Ga₃AlP₃As [R3m, No. 160], +3% biaxial strain in the (0001) plane by LDA => computed band gap 0.74 eV
Sc2InN3 [P4/mmm] by r2SCAN => computed band gap 0.67 eV